SnMo6Se8 (R-3): theory against experiment

### Band gap
| source | value | notes |
|---|---|---|
| DFT (r2SCAN) | 0.00 eV | calculated |
| hybrid DFT (HSE06) | 0.00 eV | calculated |
| DFT (PBEsol) | 0.00 eV | calculated |
| r2SCAN+rVV10 | 0.00 eV | calculated |
| measured | 0 eV | PbMo6S8 type, a metal, no gap |

### Lattice constant a
| source | value | notes |
|---|---|---|
| DFT (r2SCAN) | 9.627 Å | calculated |
| measured | 9.56 Å | rhombohedral, hexagonal axes |

### Lattice constant c
| source | value | notes |
|---|---|---|
| DFT (r2SCAN) | 11.94 Å | calculated |
| measured | 11.83 Å | rhombohedral, hexagonal axes |